Computed values

Within r²SCAN+D3(BJ), vanadium diselenide in R3m, No. 160 (remark: without LO-TO splitting) is found to have a highest Γ-point phonon frequency of 356 cm⁻¹.